Computed values

Task: estimate the r2SCAN result for O vacancy with added S near the amorphous Al2O3/amorphous InGaZnO4 interface (0.2 angstroms inside the InGaZnO4 (amorphous) from interface 1) (remark: one site in one model; a lower structure may be missing; not checked against measurements).
Answer: binding energy of S relative to a free S atom (positive if bound), charge state +2 before and after binding 2.40 eV and dissociation energy for release of a free S atom, E_F = E_CBM of a-InGaZnO4 2.83 eV